monoclinic Ag2MnSb2S6 in C2/m
functional: r2SCAN
volume: 21 Å^3/atom

orthorhombic Ta2As in Pnnm
functional: r2SCAN
volume: 17 Å^3/atom